Crystal; Space group; System; Method; Energy relative to the unstrained structure [meV atom⁻¹]; Average of the two in-plane principal stresses (tension taken as positive) [GPa]
alpha-quartz SiO2; P3221; +2.4% biaxial strain in the (0001) plane, other dimensions held; PET-MAD-S 1.6 (machine-learned potential); 4.266; 2.142